DFT results

formula & space group & method & result \\
\hline
Co$_{2}$F$_{6}$Na & C2/m & r²SCAN+U & volume magnetization μ$_{0M}$ 0.72 T \\
lanthanum niobium nitride La$_5$NbN$_6$ & C2/m & DFT (r2SCAN) & Re(ε) at 633 nm 5.8; ε$_2$ at 633 nm 3.1 \\